Simulation summary

Within DFT (r2SCAN), Be2Al2Si2P5N (P1) (-1.2% uniaxial strain along [100]) is found to have a maximum first-shell N–neighbour separation r_max of 2.011 Å and an average transverse strain of 0.238 %.

CH2N4 (P1) (at 4 GPa) was studied in rVV10, where its maximum first-shell N–neighbour separation r_max equals 1.365 Å and its relative volume change equals -14.58 %.

Within DFT (r2SCAN), InAlN2 (Pmn2_1) (-0.8% uniaxial strain along [010]) is found to have a maximum first-shell N–neighbour separation r_max of 2.171 Å and an average transverse strain of 0.255 %.

Within DFT (r2SCAN), BAl2N3 (Cc) (+1% biaxial strain in the (100) plane) is found to have a maximum first-shell N–neighbour separation r_max of 1.908 Å and a perpendicular strain ε⊥ along the (100) normal of -0.330 %.